Simulation summary

| formula | case | method | remark | energy of the initial state relative to the neutral site alone and H2O in the gas [eV] | energy of the final state relative to the neutral site alone and H2O in the gas [eV] |
|---|---|---|---|---|---|
| oxygen vacancy near the interface between a HfO₂/SiO₂ stack and Si₀.₇₅Ge₀.₂₅(001) strained to the silicon lattice | 2.6 Å into the amorphous SiO2 from interface 1, the upper (001) face of Si0.75Ge0.25 against SiO2, total charge 0, reaction: among the atoms of Si-Si + H2O, a step that breaks Si-H and O-H and forms Si-H and O-H | HISS | one path at one site in one model; not checked against measurements | -2.96 | -2.97 |